First-principles data

tetragonal Pd₂AuZn (P4/mmm)
functional: HSE06
bulk modulus: 150 GPa

orthorhombic Ta₄Re₃Ir (Pmmm)
functional: HSE06
bulk modulus: 304 GPa

orthorhombic VMoGe₄ (Cmme)
functional: PET-OMat-S (machine-learned potential)
bulk modulus: 145 GPa

AuAlS2 (C2/m)
functional: MACE-MPA-0 (machine-learned potential)
bulk modulus: 82 GPa

Mn3CoNi4Al8 (I4/mmm)
functional: r²SCAN
remark: doubtful
bulk modulus: 119 GPa

hexagonal Mn₃CdGe₂ (P6/mmm)
functional: HSE06
bulk modulus: 55 GPa

monoclinic BaCaZnNSb (P2₁/m)
functional: MACE-MPA-0 (machine-learned potential)
bulk modulus: 41 GPa

monoclinic NiSiO₃ (C2/c)
functional: rigid-ion Morse (force field)
bulk modulus: 97 GPa